Sn$_2$HgSeTe$_2$ (Imm2, orthorhombic) | HSE06 | cell volume per atom: 29.4 Å^3/atom